According to transition-state theory with Eckart tunneling on ωB97M-V//ωB97X-D3(BJ), the gas-phase proton-transfer reaction MoO<sub>2</sub>I<sub>2</sub> + HCl → MoO<sub>2</sub>ClI + HI (remark: this method missed its lab check on rates) has a log10 of the high-pressure-limit rate constant (cm³ molecule⁻¹ s⁻¹) at 100 °C of -22.2, a log10 of the high-pressure-limit rate constant (cm³ molecule⁻¹ s⁻¹) at 200 °C of -20.3, a log10 of the high-pressure-limit rate constant (cm³ molecule⁻¹ s⁻¹) at 300 °C of -19.0 and a log10 of the high-pressure-limit rate constant (cm³ molecule⁻¹ s⁻¹) at 400 °C of -18.1.

At the transition-state theory with Eckart tunneling on r²SCAN-D4//ωB97X-D3(BJ) level, the gas-phase abstraction reaction of Zn(C<sub>2</sub>H<sub>5</sub>)<sub>2</sub> with OH to give Zn(C<sub>2</sub>H<sub>4</sub>)(C<sub>2</sub>H<sub>5</sub>) and H<sub>2</sub>O (remark: in ωB97M-V at 300 °C it's limited by collisions, so only an upper bound; overstated, as the saddle lies below the reactants) shows a log10 of the high-pressure-limit rate constant (cm³ molecule⁻¹ s⁻¹) at 100 °C of -9.2, a log10 of the high-pressure-limit rate constant (cm³ molecule⁻¹ s⁻¹) at 200 °C of -9.2, a log10 of the high-pressure-limit rate constant (cm³ molecule⁻¹ s⁻¹) at 300 °C of -9.2 and a log10 of the high-pressure-limit rate constant (cm³ molecule⁻¹ s⁻¹) at 400 °C of -9.1.

According to transition-state theory with Eckart tunneling on ωB97M-V//ωB97X-D3(BJ), the gas-phase reaction HfCp2Cl2 + Si(OH)(NH2)3 → Hf(OSi(NH2)3)CpCl2 + CpH (second reactant: a molecular model of a silanol on nitride; surface modeled: silicon nitride) (remark: not checked against measurements; another of the model's groups binds in the highest saddle, which may lie too low) has a log10 of the high-pressure-limit rate constant (cm³ molecule⁻¹ s⁻¹) at 100 °C of -21.6, a log10 of the high-pressure-limit rate constant (cm³ molecule⁻¹ s⁻¹) at 200 °C of -20.7, a log10 of the high-pressure-limit rate constant (cm³ molecule⁻¹ s⁻¹) at 300 °C of -20.1 and a log10 of the high-pressure-limit rate constant (cm³ molecule⁻¹ s⁻¹) at 400 °C of -19.7.

According to transition-state theory with Eckart tunneling on r²SCAN-D4//ωB97X-D3(BJ), the gas-phase reaction MoO2Br2 + C6H5OH → MoO(OC6H5)(OH)Br2 (second reactant: a molecular model of a phenolic hydroxyl; surface modeled: an oxidised carbon mask, or a resist) (remark: not checked against measurements) has a log10 of the high-pressure-limit rate constant (cm³ molecule⁻¹ s⁻¹) at 100 °C of -22.9, a log10 of the high-pressure-limit rate constant (cm³ molecule⁻¹ s⁻¹) at 200 °C of -21.5, a log10 of the high-pressure-limit rate constant (cm³ molecule⁻¹ s⁻¹) at 300 °C of -20.5 and a log10 of the high-pressure-limit rate constant (cm³ molecule⁻¹ s⁻¹) at 400 °C of -19.8.

At the transition-state theory with Eckart tunneling on PBE0-D3(BJ)//ωB97X-D3(BJ) level, the gas-phase reaction CoCp(CO)2 + Si(NH2)4 → Co(NH2)(CO)2 + Si(NH2)3(cyclo[CHCHCHCHCH]) (second reactant: a molecular model of an amino group; surface modeled: silicon nitride) (remark: not checked against measurements; another of the model's groups binds in the highest saddle, which may lie too low; needs a change of spin, so may be far slower) shows a decadic logarithm of the infinite-pressure rate coefficient in cm³ s⁻¹ molecule⁻¹ for the triplet route at 100 °C of -36.1, a decadic logarithm of the infinite-pressure rate coefficient in cm³ s⁻¹ molecule⁻¹ for the triplet route at 200 °C of -31.5, a decadic logarithm of the infinite-pressure rate coefficient in cm³ s⁻¹ molecule⁻¹ for the triplet route at 300 °C of -28.7 and a decadic logarithm of the infinite-pressure rate coefficient in cm³ s⁻¹ molecule⁻¹ for the triplet route at 400 °C of -26.6.

At the transition-state theory with Eckart tunneling on ωB97M-V//ωB97X-D3(BJ) level, the gas-phase oxidative addition IrCp(CO) + CH4 → IrH(CH3)Cp(CO) (remark: this method missed its lab check on rates; needs a change of spin, so may be far slower; may be far slower at low pressure; a path in another spin may be far faster; strong spin-orbit coupling is left out) shows a decadic logarithm of the infinite-pressure rate coefficient in cm³ s⁻¹ molecule⁻¹ for the triplet route at 100 °C of -32.3, a decadic logarithm of the infinite-pressure rate coefficient in cm³ s⁻¹ molecule⁻¹ for the triplet route at 200 °C of -28.1, a decadic logarithm of the infinite-pressure rate coefficient in cm³ s⁻¹ molecule⁻¹ for the triplet route at 300 °C of -25.2 and a decadic logarithm of the infinite-pressure rate coefficient in cm³ s⁻¹ molecule⁻¹ for the triplet route at 400 °C of -23.1.

According to transition-state theory with Eckart tunneling on PBE0-D3(BJ)//ωB97X-D3(BJ), the gas-phase addition MoOCl3 + NH3 → Mo(NH2)(OH)Cl3 (remark: not checked against measurements; may be far slower at low pressure; the pair may be trapped as a complex) has a log10 of the high-pressure-limit rate constant (cm³ molecule⁻¹ s⁻¹) at 100 °C of -26.5, a log10 of the high-pressure-limit rate constant (cm³ molecule⁻¹ s⁻¹) at 200 °C of -24.1, a log10 of the high-pressure-limit rate constant (cm³ molecule⁻¹ s⁻¹) at 300 °C of -22.3 and a log10 of the high-pressure-limit rate constant (cm³ molecule⁻¹ s⁻¹) at 400 °C of -21.1.

At the transition-state theory with Eckart tunneling on ωB97M-V//ωB97X-D3(BJ) level, the gas-phase abstraction reaction of IrH(CO)<sub>4</sub> with OH to give Ir(CO)<sub>4</sub> and H<sub>2</sub>O (remark: not checked against measurements; overstated, as the saddle lies below the reactants; strong spin-orbit coupling is left out) shows a log10 of the high-pressure-limit rate constant (cm³ molecule⁻¹ s⁻¹) at 100 °C of -11.2, a log10 of the high-pressure-limit rate constant (cm³ molecule⁻¹ s⁻¹) at 200 °C of -11.4, a log10 of the high-pressure-limit rate constant (cm³ molecule⁻¹ s⁻¹) at 300 °C of -11.4 and a log10 of the high-pressure-limit rate constant (cm³ molecule⁻¹ s⁻¹) at 400 °C of -11.4.

According to transition-state theory with Eckart tunneling on ωB97M-V//ωB97X-D3(BJ), the gas-phase abstraction reaction of Al(C<sub>2</sub>H<sub>5</sub>)<sub>3</sub> with CH<sub>3</sub> to give Al(CH<sub>3</sub>CH)(C<sub>2</sub>H<sub>5</sub>)<sub>2</sub> and CH<sub>4</sub> has a log10 of the high-pressure-limit rate constant (cm³ molecule⁻¹ s⁻¹) at 100 °C of -17.1, a log10 of the high-pressure-limit rate constant (cm³ molecule⁻¹ s⁻¹) at 200 °C of -16.2, a log10 of the high-pressure-limit rate constant (cm³ molecule⁻¹ s⁻¹) at 300 °C of -15.6 and a log10 of the high-pressure-limit rate constant (cm³ molecule⁻¹ s⁻¹) at 400 °C of -15.0.

According to transition-state theory with Eckart tunneling on ωB97M-V//ωB97X-D3(BJ), the gas-phase silylation Ir(C2H4)2Cp + SiH4 → Ir(C2H4)2(SiH3) + CpH (remark: not checked against measurements) has a log10 of the high-pressure-limit rate constant (cm³ molecule⁻¹ s⁻¹) at 100 °C of -31.2, a log10 of the high-pressure-limit rate constant (cm³ molecule⁻¹ s⁻¹) at 200 °C of -27.3, a log10 of the high-pressure-limit rate constant (cm³ molecule⁻¹ s⁻¹) at 300 °C of -24.8 and a log10 of the high-pressure-limit rate constant (cm³ molecule⁻¹ s⁻¹) at 400 °C of -22.9.

According to transition-state theory with Eckart tunneling on PW6B95-D3(BJ)//ωB97X-D3(BJ), the gas-phase reaction MoOCl4 + cyclo[OSiH2OSiH2OSiH2] → MoO(OSiH2OSiH2OSiH2Cl)Cl3 (second reactant: a molecular model of a siloxane ring of three Si; surface modeled: silica) (remark: not checked against measurements) has a log10 of the high-pressure-limit rate constant (cm³ molecule⁻¹ s⁻¹) at 100 °C of -24.0, a log10 of the high-pressure-limit rate constant (cm³ molecule⁻¹ s⁻¹) at 200 °C of -22.1, a log10 of the high-pressure-limit rate constant (cm³ molecule⁻¹ s⁻¹) at 300 °C of -20.8 and a log10 of the high-pressure-limit rate constant (cm³ molecule⁻¹ s⁻¹) at 400 °C of -19.9.

According to transition-state theory with Eckart tunneling on PBE0-D3(BJ)//ωB97X-D3(BJ), the gas-phase insertion SiCl4 + SiH2 → SiH2ClSiCl3 (remark: the same calculation in ωB97M-V missed its lab check on rates; overstated, as the saddle lies below the reactants; may be far slower at low pressure) has a log10 of the high-pressure-limit rate constant (cm³ molecule⁻¹ s⁻¹) at 100 °C of -10.3, a log10 of the high-pressure-limit rate constant (cm³ molecule⁻¹ s⁻¹) at 200 °C of -10.9, a log10 of the high-pressure-limit rate constant (cm³ molecule⁻¹ s⁻¹) at 300 °C of -11.3 and a log10 of the high-pressure-limit rate constant (cm³ molecule⁻¹ s⁻¹) at 400 °C of -11.5.

According to transition-state theory with Eckart tunneling on ωB97M-V//ωB97X-D3(BJ), the gas-phase silylation MoO2Br2 + SiHCl3 → MoO2(SiCl3)Br + HBr (remark: not checked against measurements) has a log10 of the high-pressure-limit rate constant (cm³ molecule⁻¹ s⁻¹) at 100 °C of -39.1, a log10 of the high-pressure-limit rate constant (cm³ molecule⁻¹ s⁻¹) at 200 °C of -33.9, a log10 of the high-pressure-limit rate constant (cm³ molecule⁻¹ s⁻¹) at 300 °C of -30.5 and a log10 of the high-pressure-limit rate constant (cm³ molecule⁻¹ s⁻¹) at 400 °C of -28.0.

At the transition-state theory with Eckart tunneling on PBE0-D3(BJ)//ωB97X-D3(BJ) level, the gas-phase protolysis Ir(acac)(CO)2 + HCl → IrCl(CO)2 + Hacac (Hacac: acetylacetone (enol), acac: acetylacetonate) (remark: the same calculation in ωB97M-V missed its lab check on rates) shows a log10 of the high-pressure-limit rate constant (cm³ molecule⁻¹ s⁻¹) at 100 °C of -22.4, a log10 of the high-pressure-limit rate constant (cm³ molecule⁻¹ s⁻¹) at 200 °C of -20.5, a log10 of the high-pressure-limit rate constant (cm³ molecule⁻¹ s⁻¹) at 300 °C of -19.1 and a log10 of the high-pressure-limit rate constant (cm³ molecule⁻¹ s⁻¹) at 400 °C of -18.2.

At the transition-state theory with Eckart tunneling on PBE0-D3(BJ)//ωB97X-D3(BJ) level, the homogeneous gas reaction in which Ru(CH<sub>2</sub>CHCHCH<sub>2</sub>)(CO)<sub>2</sub> oxidatively adds SiH<sub>2</sub>Cl<sub>2</sub> to afford Ru(CH<sub>2</sub>CHCHCH<sub>2</sub>)(SiH<sub>2</sub>Cl)Cl(CO)<sub>2</sub> (remark: the same calculation in ωB97M-V missed its lab check on rates; overstated, as the saddle lies below the reactants; may be far slower at low pressure) shows a log10 of the high-pressure-limit rate constant (cm³ molecule⁻¹ s⁻¹) at 100 °C of -14.4, a log10 of the high-pressure-limit rate constant (cm³ molecule⁻¹ s⁻¹) at 200 °C of -14.8, a log10 of the high-pressure-limit rate constant (cm³ molecule⁻¹ s⁻¹) at 300 °C of -15.0 and a log10 of the high-pressure-limit rate constant (cm³ molecule⁻¹ s⁻¹) at 400 °C of -15.1.

At the transition-state theory with Eckart tunneling on CCSD(T)//ωB97X-D3(BJ) level, the gas-phase protolysis HfF4 + HI → HfF3I + HF (remark: the same calculation in ωB97M-V missed its lab check on rates; its basis overbinds saddles with such heavy atoms, so the barrier is probably too low) shows a log10 of the high-pressure-limit rate constant (cm³ molecule⁻¹ s⁻¹) at 100 °C of -17.0, a log10 of the high-pressure-limit rate constant (cm³ molecule⁻¹ s⁻¹) at 200 °C of -16.1, a log10 of the high-pressure-limit rate constant (cm³ molecule⁻¹ s⁻¹) at 300 °C of -15.5 and a log10 of the high-pressure-limit rate constant (cm³ molecule⁻¹ s⁻¹) at 400 °C of -15.0.

At the transition-state theory with Eckart tunneling on PBE0-D3(BJ)//ωB97X-D3(BJ) level, the addition OsO<sub>4</sub>(g) + HCHO(g) → OsO<sub>2</sub>(HCOO)(OH)(g) (remark: not checked against measurements; may be far slower at low pressure) shows a log10 of the high-pressure-limit rate constant (cm³ molecule⁻¹ s⁻¹) at 100 °C of -24.3, a log10 of the high-pressure-limit rate constant (cm³ molecule⁻¹ s⁻¹) at 200 °C of -22.0, a log10 of the high-pressure-limit rate constant (cm³ molecule⁻¹ s⁻¹) at 300 °C of -20.4 and a log10 of the high-pressure-limit rate constant (cm³ molecule⁻¹ s⁻¹) at 400 °C of -19.3.

According to transition-state theory with Eckart tunneling on PW6B95-D3(BJ)//ωB97X-D3(BJ), the insertion reaction GeCl<sub>4</sub> + SiF<sub>2</sub> → GeCl<sub>3</sub>SiClF<sub>2</sub> in the gas phase (remark: the same calculation in ωB97M-V missed its lab check on rates; may be far slower at low pressure) has a log10 of the high-pressure-limit rate constant (cm³ molecule⁻¹ s⁻¹) at 100 °C of -20.5, a log10 of the high-pressure-limit rate constant (cm³ molecule⁻¹ s⁻¹) at 200 °C of -19.2, a log10 of the high-pressure-limit rate constant (cm³ molecule⁻¹ s⁻¹) at 300 °C of -18.3 and a log10 of the high-pressure-limit rate constant (cm³ molecule⁻¹ s⁻¹) at 400 °C of -17.6.

At the transition-state theory with Eckart tunneling on ωB97M-V//ωB97X-D3(BJ) level, the protonolysis reaction TiCl<sub>4</sub> + HN(CH<sub>3</sub>)<sub>2</sub> → Ti(N(CH<sub>3</sub>)<sub>2</sub>)Cl<sub>3</sub> + HCl in the gas phase (remark: this method missed its lab check on rates) shows a log10 of the high-pressure-limit rate constant (cm³ molecule⁻¹ s⁻¹) at 100 °C of -20.8, a log10 of the high-pressure-limit rate constant (cm³ molecule⁻¹ s⁻¹) at 200 °C of -19.4, a log10 of the high-pressure-limit rate constant (cm³ molecule⁻¹ s⁻¹) at 300 °C of -18.4 and a log10 of the high-pressure-limit rate constant (cm³ molecule⁻¹ s⁻¹) at 400 °C of -17.7.

At the transition-state theory with Eckart tunneling on PW6B95-D3(BJ)//ωB97X-D3(BJ) level, the exchange reaction Ti(CH<sub>3</sub>)Cl<sub>3</sub>(g) + BH<sub>3</sub>(g) → TiHCl<sub>3</sub>(g) + BH<sub>2</sub>CH<sub>3</sub>(g) (remark: not checked against measurements; part of the path wasn't followed, so the barrier may be higher; overstated, as the saddle lies below the reactants; the pair may be trapped as a complex) shows a log10 of the high-pressure-limit rate constant (cm³ molecule⁻¹ s⁻¹) at 100 °C of -13.1, a log10 of the high-pressure-limit rate constant (cm³ molecule⁻¹ s⁻¹) at 200 °C of -13.0, a log10 of the high-pressure-limit rate constant (cm³ molecule⁻¹ s⁻¹) at 300 °C of -12.9 and a log10 of the high-pressure-limit rate constant (cm³ molecule⁻¹ s⁻¹) at 400 °C of -12.8.

According to transition-state theory with Eckart tunneling on ωB97M-V//ωB97X-D3(BJ), the exchange reaction SiF<sub>4</sub>(g) + Al(C<sub>2</sub>H<sub>5</sub>)<sub>3</sub>(g) → SiF<sub>3</sub>CH<sub>2</sub>CH<sub>3</sub>(g) + Al(C<sub>2</sub>H<sub>5</sub>)<sub>2</sub>F(g) (remark: not checked against measurements) has a log10 of the high-pressure-limit rate constant (cm³ molecule⁻¹ s⁻¹) at 100 °C of -19.6, a log10 of the high-pressure-limit rate constant (cm³ molecule⁻¹ s⁻¹) at 200 °C of -18.7, a log10 of the high-pressure-limit rate constant (cm³ molecule⁻¹ s⁻¹) at 300 °C of -18.0 and a log10 of the high-pressure-limit rate constant (cm³ molecule⁻¹ s⁻¹) at 400 °C of -17.6.

According to transition-state theory with Eckart tunneling on r²SCAN-D4//ωB97X-D3(BJ), the TiI3 + HI abstraction channel of the gas-phase H + TiI4 reaction (remark: not checked against measurements) has a log10 of the high-pressure-limit rate constant (cm³ molecule⁻¹ s⁻¹) at 100 °C of -9.4, a log10 of the high-pressure-limit rate constant (cm³ molecule⁻¹ s⁻¹) at 200 °C of -9.4, a log10 of the high-pressure-limit rate constant (cm³ molecule⁻¹ s⁻¹) at 300 °C of -9.5 and a log10 of the high-pressure-limit rate constant (cm³ molecule⁻¹ s⁻¹) at 400 °C of -9.5.

According to transition-state theory with Eckart tunneling on PW6B95-D3(BJ)//ωB97X-D3(BJ), the gas-phase proton-transfer reaction MoOF<sub>4</sub> + HI → MoOF<sub>3</sub>I + HF (remark: the same calculation in ωB97M-V missed its lab check on rates; part of the path wasn't followed, so the barrier may be higher) has a log10 of the high-pressure-limit rate constant (cm³ molecule⁻¹ s⁻¹) at 100 °C of -21.4, a log10 of the high-pressure-limit rate constant (cm³ molecule⁻¹ s⁻¹) at 200 °C of -19.7, a log10 of the high-pressure-limit rate constant (cm³ molecule⁻¹ s⁻¹) at 300 °C of -18.5 and a log10 of the high-pressure-limit rate constant (cm³ molecule⁻¹ s⁻¹) at 400 °C of -17.6.

According to transition-state theory with Eckart tunneling on PBE0-D3(BJ)//ωB97X-D3(BJ), the reaction Nb(CH<sub>3</sub>)<sub>3</sub>Cl<sub>2</sub>(g) + Si<sub>2</sub>H<sub>6</sub>(g) → Nb(SiH<sub>3</sub>)(CH<sub>3</sub>)<sub>3</sub>Cl(g) + SiH<sub>3</sub>Cl(g) (remark: not checked against measurements) has a log10 of the high-pressure-limit rate constant (cm³ molecule⁻¹ s⁻¹) at 100 °C of -38.0, a log10 of the high-pressure-limit rate constant (cm³ molecule⁻¹ s⁻¹) at 200 °C of -33.3, a log10 of the high-pressure-limit rate constant (cm³ molecule⁻¹ s⁻¹) at 300 °C of -30.1 and a log10 of the high-pressure-limit rate constant (cm³ molecule⁻¹ s⁻¹) at 400 °C of -27.9.